Calculated properties

With PBEsol on HSE06 geometries, we obtain for the Cd–Li complex (Cd_Ga–Li_i) in wurtzite GaN (P6_3mc) (charge +1, spin 1/2, about Cs symmetry, nucleus: Ga with 4 N at 1.94 to 1.95 Å, 3.49 Å from the atom with the most spin) a quadrupole coupling eQVzz/h of ⁶⁹Ga of -1.04 MHz and a net spin on the atom (in its Voronoi cell) of -0.001 electrons.
Calculations on the reaction RhCl(PF3)2* → RhCl(PF3)* + PF3* on Rh(100) with harmonic transition-state theory on r2SCAN+rVV10//rev-vdW-DF2 (remark: the same calculation in rev-vdW-DF2 missed its lab check on barriers; a bond is so stretched that an adsorbate may be little more than its pieces; it probably has a faster way to split) yield a log10 of the forward rate constant in s⁻¹ (200 °C) of 11.3, a log10 of the forward rate constant in s⁻¹ (300 °C) of 11.4 and a log10 of the forward rate constant in s⁻¹ (400 °C) of 11.5.
With DFT-r2SCAN, we obtain for interstitial oxygen near the interface between HfO2 and Si(001) (0.6 Å into the Si from interface 2, the lower (001) face of Si against HfO2, bonded to 2 Si at charge 0, bonded to 1 Hf + 1 Si at charge -2) (remark: one site in one model; one charge is only metastable; its rebonding leaves an atom further out short of a bond; its depth differs with its charge; the same calculation in HSE06 missed its lab check) a transition level above valence band of Si (0/-2) of 1.09 eV.
Calculations on the Al–F complex (Al_Zr–F_i) in baddeleyite (ZrO2) (charge -1, spin 1/2, about C1 symmetry, nucleus: F with 3 Zr at 2.15 to 2.64 Å and 3 O at 2.40 to 2.44 Å, part of the defect, 2.4 Å from the atom with the most spin) with r2SCAN on HSE06 geometries (remark: this charge is never the stable one; in a test radical the isotropic part was over 25% off the all-electron value) yield an isotropic ¹⁹F hyperfine coupling a of -6.87 MHz and an axial ¹⁹F hyperfine coupling b (A∥ = a + 2b) of -3.01 MHz.
Calculations on Mn migration by the vacancy mechanism in Ni2Al3 (P-3m1) (on Ni's site, paired with a vacancy of Ni) with optB86b-vdW on r2SCAN geometries (remark: not checked against measurements; the whole cell distorts, so it may depend on the cell's size; activation energies built on it missed their lab check) yield a migration barrier (within the (001) plane) of 2.36 eV, a upper bound on the migration barrier (in all three dimensions) of 2.57 eV and a top of the highest hop in which the guest moves (above the lowest guest-vacancy pair) of 1.80 eV.
Calculations on a Zn atom (bonded to 4 O; 3.35 Å from the defect) at interstitial H (charge -1; as H on metal; nearest metals Zn at 1.6 Å, Ga at 1.7 Å, Ga at 3.1 Å, Zn at 3.2 Å and Zn at 3.4 Å) in amorphous gallium-zinc oxide (1:5 Ga:Zn) with DFT-r2SCAN (remark: not checked against measurements; a learned potential made the glass; usually not the lowest form at this charge; without the cell's charged background, about 0.2 eV higher per unit of positive charge; with the core hole its sign may differ) yield an initial-state Zn 1s binding-energy shift (relative to its element's mean in the defect-free film) of 0.09 eV and an initial-state Zn 1s binding-energy shift (relative to the same atom without the defect) of -0.15 eV.
Calculations on a C atom (in C4H11O3P; bonded to 2 H and 2 C; C-C 1.53 Å) of reacted BuPO3H2 (bonded to the surface, from which Cl came loose) on Cl–Si(100)(2×1) with one Si–Cl bond per dimer atom (surface coverage 0.42 nm⁻²) with r2SCAN on r2SCAN+rVV10 geometries (remark: other products may be lower) yield a Bader charge of C (ground state) of 0.04 e, a Bader charge of C (with the core hole, counting its charge) of -1.03 e and an adsorbate's gain of Bader electrons with the core hole (which overstates the charge transfer) of 0.10.
With DFT-r2SCAN, we obtain for N-site Co in TaN (P-62m) (chemical-potential range limited by precipitation of the pure elements or by vacancies forming spontaneously, without other compounds as competing phases) (remark: not checked against measurements; may not be converged with the cell's size) a solution energy (Ta-rich, Co from bulk Co) of 3.96 eV and a solution energy (N-rich, Co from bulk Co) of 6.66 eV.
With DFT-r2SCAN, we obtain for a Zn atom (bonded to 4 O; 3.89 Å from the defect) at an O vacancy (charge 0; the missing O was bonded to 1 In, 1 Ga and 2 Zn; nearest metals Zn at 1.6 Å, Zn at 1.6 Å, In at 2.0 Å, Ga at 2.3 Å and Zn at 3.3 Å) in non-crystalline In–Ga–Zn oxide with [In]:[Ga]:[Zn] = 2:1:3 (remark: such values missed their lab check; a learned potential made the glass) a quadrupole coupling C_Q of ⁶⁷Zn of 16.0 MHz and a field-gradient asymmetry η of 0.34.
Calculations on an antiparallel bilayer of WGe2N4 in AbBcBbA AcCbCcA stacking (sites lettered from the bottom, anions in capitals) with HSE06-D3(BJ) on r2SCAN+rVV10 geometries (remark: not checked against measurements; sensitive to the layer spacing, which this method didn't relax) yield an energy relative to AbBcBbA BaAcAaB stacking of 133.29 meV per unit cell.
Calculations on the F–N complex (F_O–N_O) in HfSiO4 (I4_1/amd) (charge -1, spin 1/2, about Cs symmetry, nucleus: F with 2 Hf at 2.04 to 2.29 Å, part of the defect, 2.57 Å from the atom with the most spin) with DFT-HSE06 (remark: this charge is never the stable one; in a test radical the isotropic part was over 25% off the all-electron value) yield an isotropic ¹⁹F hyperfine coupling a of -3.96 MHz and an axial ¹⁹F hyperfine coupling b (A∥ = a + 2b) of 1.03 MHz.
With harmonic transition-state theory on optB88-vdW//rev-vdW-DF2, we obtain for the CH3N(CH2)CH2* → CH2N(CH2)CH2* + H* step on the (001) face of Al/Cu-terminated η2-CuAl, indexed with b < c < a (remark: the same calculation in rev-vdW-DF2 missed its lab check on barriers) a log10 of the forward rate constant in s⁻¹ (200 °C) of 0.0, a log10 of the forward rate constant in s⁻¹ (300 °C) of 2.3, a log10 of the forward rate constant in s⁻¹ (400 °C) of 4.0 and a log10 of the backward rate constant in s⁻¹ (300 °C, per site at unit coverages) of 6.7.
Calculations on interstitially incorporated Pt in amorphous W50Si20N30 (geometry-optimized from the largest cavities, site average) with PBEsol on r2SCAN geometries (remark: not checked against measurements; a learned potential made the glass) yield a solution energy (against bulk Pt) of -0.23 eV.
Calculations on Br adsorbed on clean GaAs(110), coverage 11.8 nm⁻² (simulation cell with a 1.35 nm² cross-section parallel to the surface) with r2SCAN+rVV10 (remark: a rebuilt layer, which a real surface needn't reach) yield a number of broken back bonds in the cell of 13.
Calculations on the gas-phase abstraction Cu(P(CH3)3)Cp + H → Cu(P(CH2)(CH3)2)Cp + H2 with transition-state theory with Eckart tunneling on PBE0-D3(BJ)//ωB97X-D3(BJ) (remark: not checked against measurements) yield a log10 of the rate constant in cm³ molecule⁻¹ s⁻¹ (100 °C, high-pressure limit) of -13.4, a log10 of the rate constant in cm³ molecule⁻¹ s⁻¹ (200 °C, high-pressure limit) of -12.8, a log10 of the rate constant in cm³ molecule⁻¹ s⁻¹ (300 °C, high-pressure limit) of -12.4 and a log10 of the rate constant in cm³ molecule⁻¹ s⁻¹ (400 °C, high-pressure limit) of -12.1.
With r2SCAN-D4//ωB97X-D3(BJ) (ωB97X-V for some structures), we obtain for the ligand-exchange pathway from WH(O)F3 + SiH4 to WH2(O)F2 + SiH3F in the gas phase (remark: not checked against measurements; part of the path wasn't followed, so the barrier may be higher) an activation enthalpy at 298 K (from separated reactants, singlet path) of 70.6 kJ/mol.
With r2SCAN on r2SCAN+rVV10 geometries, we obtain for the reaction Si-O + H2S → Si-SH + H-O of one molecule with one Si-O bond in amorphous Si2N2O (at one 1.64 Å bond picked as typical, with the attacked Si bonded to 1 O and 3 N, and the leaving O to 2 Si at an angle of 114° to the bond) (remark: barely checked against measurements; a learned potential made the glass; other bonds change too; probably about 0.2 eV too low, to judge by coupled cluster on molecules; the highest of 2 saddles; includes the molecule's move from another atom, where it may react more easily; the attacked bond doesn't fully break) an activation barrier (from the molecule's lowest state beside the bond) of 2.07 eV.
With PBEsol on r2SCAN geometries, we obtain for Pd migration by the vacancy mechanism in Mo3Si (Pm-3n) (on Mo's site, paired with a vacancy of Mo) (remark: not checked against measurements) a solute-vacancy binding energy (positive if they attract) of 1.15 eV.
Calculations on cyclo[CH(SiCl3)CHCHCHCH]* on Si-terminated HfSi(210) (b < c < a setting) with RPBE//rev-vdW-DF2 (remark: the same calculation in rev-vdW-DF2 missed its lab check) yield an adsorption energy (negative if bound) of 0.25 eV and a formation energy (against HCl(g), SiH4(g), CH4(g) and H2(g)) of 4.76 eV.
Calculations on the sublimation 1/2 Al2(NHtBu)2(NMe2)4(s) → AlC8H22N3(g) (molecular solid crystallizing in P21/c, primitive cell containing 2 formula units) with rev-vdW-DF2 (remark: this method missed its lab check on differences between like compounds) yield a change in zero-point energy on sublimation of -4.1 kJ/mol.
With DFT-r2SCAN, we obtain for interstitial O at the C core of the Frank partial of vacancy type in SiC (P63mc) (4H polytype, Burgers vector 1/4[0001], line along ⟨11-20⟩, fault plane (0001), lowest core structure found, one defect per 12.3 Å of line) a distance from O to its nearest atom (in the bulk, charge 0) of 1.41 Å, a Löwdin charge of O (in the bulk, charge 0) of -0.57 e and a relaxation volume (in the bulk, charge 0) of 10.0 Å³.
Calculations on the post-reaction adduct of the vapor-phase protonolysis Ta(N(CH3)2)5 + HI → Ta(N(CH3)2)4I + HN(CH3)2 (S = 0) with r2SCAN-D4//ωB97X-D3(BJ) (remark: not checked against measurements) yield an enthalpy at 298 K relative to the separated reactants of -136.6 kJ/mol.
With PBEsol ΔSCF on r2SCAN+rVV10 geometries, we obtain for a Cl atom (bonded to Si, and to Hf of the surface) of intact adsorbed SiCl2 on hydroxylated (-111) face of monoclinic-phase HfO2 bearing 2.3 terminal and 2.3 bridging OH groups per square nanometer (surface coverage 0.76 nm⁻²) (remark: not checked against measurements; at best metastable, as a reacted form is lower) a core-level Cl 2p3/2 binding-energy shift (relative to Cl bonded to Si in gaseous SiCl2) of -2.56 eV.
With PBE0-D3(BJ)/SMD//B3LYP-D4, we obtain for the aqueous reaction Sn(OH)3-OSi(OH)3 + F⁻ (Sn–O cleavage, Sn silicate cluster model) (extra explicit waters: 3, etchant: 1 M, path: new group binds to the metal first) (remark: this method missed its lab check; the metal has fewer neighbors than in many solids, so may react far more easily than its film; the metal may hold too few waters; ωB97M-V's barriers on metals are below measured ones; forms with a further bridge, which can be much lower, were left out) a Gibbs energy barrier at 25 °C (largest rise from the reactants or any minimum reached first) of 39.0 kJ/mol and a log10 of the Eyring rate per bond in s⁻¹ (25 °C, 1 mol/L of etchant) of 6.0.